HSE06 gives neutral O at an interstitial site (Oᵢ) in Sn₃GeSi₂ (space group I4̄m2) (30-atom host supercell) a calculated widest gap near the Fermi level of 0.747 eV and a calculated gap between filled and empty levels of 0.747 eV.
HSE06+SOC predicts that the neutral Sc vacancy (V_{Sc}) in rubidium scandium chromium oxide RbScCr₂O₈ (space group C2/m) (48-atom host supercell) (remark: doubtful: the cell, or its vacuum, may be too small for this result) has a calculated widest gap near the Fermi level of 2.262 eV, a calculated gap between filled and empty levels of 0.400 eV, a net spin moment of the cell of 1 μB and a largest spin moment on one atom of 0.144 μB.
HISS predicts that the (001) surface of LiO2 (space group Pa-3) (4.8 Å film) (remark: doubtful: it includes the strain energy of another functional's geometry) has a surface energy of -0.5 J/m2.
vdW-DF-cx gives the neutral Mg vacancy (V_{Mg}) (site 1 of 4) in magnesium nickel oxide Mg₇NiO₈ (space group P4/mmm) (32-atom host supercell) a calculated widest gap near the Fermi level of 2.565 eV and a calculated gap between filled and empty levels of 0.000 eV.
PBEsol+SOC predicts that a (010)-oriented film of intermetallic Ir₂Pt (~12 Å thick, outermost Ir replaced by Co) has a work function of 5.2 eV.
HISS predicts that the (100) surface of IrB (space group P4/nmm) (12.8 Å film) (remark: doubtful: it includes the strain energy of another functional's geometry) has a surface energy of 2.7 J/m2.
r2SCAN-L predicts that RuLaAsO (space group P4/nmm) has a calculated band gap of 0.0 eV.
r2SCAN gives the (11-20) surface of Zr2Ti2C3N (space group R-3m) (7.9 Å film) a work function of 3.5 eV.
r2SCAN predicts that intermetallic BaZnGa (space group P6̄m2) has a lattice constant a of 4.378 Å and a lattice constant c of 5.182 Å.
optPBE-vdW predicts that a (001)-oriented film of intermetallic MoPt₆Ni₅ (approximately 11 Å in thickness, {110}-oriented in the parent tetragonal frame, cobalt in place of the outermost nickel) has a net magnetic moment of 0.4 μB/atom.
MACE-MPA-0 (machine-learned potential) gives substitutional H on the O site (H_{O}) (6-fold site) in strontium copper oxide SrCu₂O₃ (space group Cmmm) (1/18 substitution) a substitution energy of 2.4 eV.
LDA gives substitutional P on the Te site (P_{Te}) (site 1 of 4) in tin telluride Sn₅Te₇ (space group P3̄m1) (1/21 substitution) a substitution energy of 0.9 eV.